With rev-vdW-DF2, we obtain for Si2H6(ads) on F-precovered Ir(111) with an F areal density of 7.8 × 10^14 cm⁻² (1.03 nm² surface supercell) (remark: this method missed its lab check on clean surfaces; an adsorbed state may be short-lived; only a state on top of the layer, and a chemisorbed one may have been missed; it may split as it lands) an adsorption energy (negative if bound) of -0.27 eV.
With rev-vdW-DF2, we obtain for Al(N(CH3)2)F2 on the Al/Ir-terminated IrAl(110) surface (remark: this method missed its lab check) an adsorption energy (negative if bound) of -2.62 eV and a formation energy (against Al(s), CH4(g), NH3(g), HF(g) and H2(g)) of -3.60 eV.